Calculated properties

Formula; Symmetry; System; Theory; DOS near E_F (about ±0.4 eV) [states/eV per atom]
triclinic ordered InAs₀.₂₅Sb₀.₇₅; P1̄; neutral indium antisite on the antimony site (site 1 of 2), periodic cell with 32 atoms; SCAN+rVV10; 0.481
tetragonal ScAg₂Sb; P4/mmm; -; HSE06; 0.215